When a neutral v_Sc center (site 2 of 2) in Sc3PdAg3O8 (C2/m) (relative to the pure elements, supercell of 30 atoms) is calculated with PET-OMat-S (machine-learned potential), the energy of formation is 11.58 eV.
We ran PBEsol on a neutral Sn_Ag center in Au9Ag2Sn (P4/mmm) (relative to the pure elements, supercell of 24 atoms) (remark: doubtful) and found that its energy of formation is 0.00 eV.